First-principles data

aluminium nitride, Zr-Ca pair (Zr(Al)–Ca(Al)), charge -1, spin 1/2, about Cs symmetry, nucleus: Al with 4 N at 1.84 to 1.90 Å, 3.21 Å from the atom with the most spin, mean of 2 alike by r2SCAN on HSE06 geometries (remark: the sign means little, as η is near 1) -> ²⁷Al quadrupolar coupling constant 2.24 MHz
corundum (aluminum(III) oxide), Zn-Ga pair (Zn(Al)–Ga(Al)), charge +1, spin 1, about C1 symmetry, nucleus: Al with 6 O at 1.83 to 1.99 Å, 1.89 Å from the atom with the most spin by DD-PBE0 on HSE06 geometries (remark: HSE06, which gave the structure, may spread the hole too far) -> ²⁷Al quadrupolar coupling constant -2.78 MHz, Voronoi spin population of the atom -0.008 electrons